According to DFT-r2SCAN, a Si dangling bond (backed by two C and one N) with added SH near the interface of nitrided SiO2 on 4H-SiC(11-20) (0.7 Å deep in the 4H-SiC, measured from interface 1) (remark: one site in one model; its depth differs with its charge; this method missed its lab check) has a S-H bond length (charge state 0) of 1.345 Å, a harmonic S-H stretch wavenumber (charge state 0) of 2642 cm-1, an anharmonic S-H stretch wavenumber (charge state 0) of 2537 cm-1, a harmonic S-D stretch wavenumber (charge state 0) of 1897 cm-1 and an anharmonic S-D stretch wavenumber (charge state 0) of 1843 cm-1.